Simulation summary

Cd$_{3}$SnSe$_{4}$ in I$\bar{4}$2m by optPBE-vdW (remark: doubtful: the cell is unstable against strain in DFT) → elastic stiffness coefficient c$_{11}$ 47.31 GPa, elastic stiffness coefficient c$_{12}$ 37.14 GPa, elastic stiffness coefficient c$_{13}$ 36.64 GPa, elastic stiffness coefficient c$_{33}$ 46.75 GPa, elastic stiffness coefficient c$_{44}$ -2.59 GPa
Ta$_{3}$W$_{4}$Mo in Pmm2 by DFT-PBEsol → bulk elastic modulus 266 GPa